Calculated properties

We ran DFT-PBEsol on a 2D sheet of indium monosulfide (InS) and found that its electron affinity is 4.5 eV.
When a sheet of Bi2Al2As3Br3 is calculated with HSE06@PBE (remark: doubtful), the electron affinity is 4.0 eV.
We ran DFT-HSE06 on a 2D sheet of As<sub>4</sub>Se<sub>3</sub>S<sub>3</sub> (uniaxial strain of -1% parallel to the shortest primitive vector) (remark: doubtful) and found that its electron affinity is 3.4 eV.
We ran DFT-PBE on a 2D sheet of SnPtS<sub>4</sub> (in-plane ε<sub>xx</sub> = ε<sub>yy</sub> = +2%) and found that its electron affinity is 4.9 eV.
When a 2D sheet of Hf<sub>2</sub>ZrSe<sub>6</sub> is calculated with DFT-PBE, the electron affinity is 5.0 eV.
We ran PBE0@PBE on a 2D sheet of aluminum monoselenide (AlSe) and found that its electron affinity is 3.3 eV.
We ran DFT-r2SCAN on a 2D sheet of bismuth selenide (Bi<sub>2</sub>Se<sub>3</sub>) and found that its electron affinity is 5.0 eV.
We ran DFT-r2SCAN on a 2D sheet of zirconium disulfide (ZrS<sub>2</sub>) (in-plane ε<sub>xx</sub> = ε<sub>yy</sub> = +1.5%) and found that its electron affinity is 5.2 eV.